Calculated properties

Formula  Case  Theory  Remark  Result
hydrogen-passivated Ge(100)-2×1 surface with one hydrogen atom on each dimer atom  etch step (*Ge)2(*GeH)Ge(NH2) + HCl(g) → (*Ge)2GeCl(NH2) + *GeH2 (HCl breaking the Ge-Ge dimer bond), 1.28 nm² cell  transition-state theory on RPBE//r2SCAN+rVV10  r2SCAN+rVV10 missed its lab check on barriers; a higher saddle may lie on the way  log10 of the rate of passage through the TS in s⁻¹ per free site from the gas-phase reactant at 1 Torr and 250 °C -8.9; log10 of the rate of passage through the TS in s⁻¹ per free site from the gas-phase reactant at 1 Torr and 600 °C -4.1
amorphous SiO2 with 4.1×10¹⁴ F atoms/cm²  ligand transfer F* + B(CH3)3 → CH3* + BF(CH3)2, which hands CH3 to a top Si atom (originally bonded to 3 O and 1 F), 1.45 nm² cell  transition-state theory on r2SCAN+rVV10  this method missed its lab check on barriers; one patch of a glass that a learned potential made; the surface is metastable, as it has a lower form  lg(r/s⁻¹) per free surface site at 150 °C, starting from the gas at a pressure of 1 Torr -19.1; lg(r/s⁻¹) per free surface site at 250 °C, starting from the gas at a pressure of 1 Torr -15.5; lg(r/s⁻¹) per free surface site at 350 °C, starting from the gas at a pressure of 1 Torr -13.0; log10 of the rate constant (s⁻¹) from the adsorbed state at 150 °C -12.2; log10 of the rate constant (s⁻¹) from the adsorbed state at 250 °C -7.7; log10 of the rate constant (s⁻¹) from the adsorbed state at 350 °C -4.6
β-Si3N4(0001) (NH2: 6.0 nm⁻², NH: 6.0 nm⁻²)  etch step (*N)GeF3 + HF(g) → *NH + GeF4(g) (HF breaking the last Ge-N back bond; once the site has reacted with 2 HF; Ge in place of the reacting Si atom; the site also has a dative bond to *NH; the site also has a dative bond to *NH2), 1.50 nm² cell  transition-state theory on r2SCAN+rVV10  this method missed its lab check on barriers; a higher saddle may lie on the way; other bonds change too; the reference surface relaxed to a lower form  log10 of the rate of passage through the TS in s⁻¹ per free site from the gas-phase reactant at 1 Torr and 250 °C -4.6; log10 of the rate of passage through the TS in s⁻¹ per free site from the gas-phase reactant at 1 Torr and 600 °C -1.2; log10 of the rate constant in s⁻¹ for reaction from the adsorbed state at 25 °C -13.1; log10 of the rate constant in s⁻¹ for reaction from the adsorbed state at 250 °C -1.5; log10 of the rate constant in s⁻¹ for reaction from the adsorbed state at 600 °C 4.7
GaAs(110) clean surface  reaction PH3(g) → PH2* + H* (dissociative adsorption; PH2 goes to the Ga atom and H to the As atom) at two top atoms that face each other across a trough (bare Ga and bare As), 1.35 nm² cell  transition-state theory on RPBE//r2SCAN+rVV10  r2SCAN+rVV10 missed its lab check on barriers  log rate (base 10, s⁻¹ per free site) with the gas at 1 Torr as the initial state, at 400 °C -1.4; log rate (base 10, s⁻¹ per free site) with the gas at 1 Torr as the initial state, at 550 °C -0.7; log rate (base 10, s⁻¹ per free site) with the gas at 1 Torr as the initial state, at 700 °C -0.2
Si(110) surface with each topmost Si atom bonded to one H atom  etch step (*Si)(*SiH)2Si• + CH3Cl(g) → (*Si)(*SiH)2SiCl + CH3(g) (the dangling bond taking Cl from CH3Cl), 1.25 nm² cell  transition-state theory on rev-vdW-DF2//r2SCAN+rVV10  r2SCAN+rVV10 missed its lab check on barriers; semilocal DFT tends to lower or remove radicals' barriers  log10 of the rate of passage through the TS in s⁻¹ per free site from the gas-phase reactant at 1 Torr and 25 °C 3.0; log10 of the rate of passage through the TS in s⁻¹ per free site from the gas-phase reactant at 1 Torr and 250 °C 3.1; log10 of the rate of passage through the TS in s⁻¹ per free site from the gas-phase reactant at 1 Torr and 600 °C 3.4; log10 of the rate constant in s⁻¹ for reaction from the adsorbed state at 25 °C 9.5; log10 of the rate constant in s⁻¹ for reaction from the adsorbed state at 250 °C 10.7